Formula  Case  Functional  Remark  Average bond length for the stretching mode [Å]  Longitudinal Cartesian force constant between the bonded atoms [eV/Å²]
α-cristobalite SiO2(101) with 4.9 single silanols per nm²  band of the antisymmetric In-C stretch of CH3 bonded to In (mixed with the bend of OH bonded to In and Si; one mode per cell) at the reacting site after the step O-SiMe3* + InMe3 → O-InMe2* + SiMe4 (earlier: SiMe3(NMe2) binds at O-H and loses NMe2 as HNMe2), 1.6 nm² cell  r²SCAN+rVV10  the product may have lower forms  2.138  10.5